DFT results

Compound  Space group  Method  Result
MgNiP2O7  P2_1/c  r2SCAN+U  bulk modulus 127 GPa
barium bismuth cadmium oxide Ba3Bi2CdO9  P-3m1  DFT (r2SCAN)  real dielectric function ε_1(633 nm) 4.7; imaginary part of the relative permittivity at 633 nm 1.9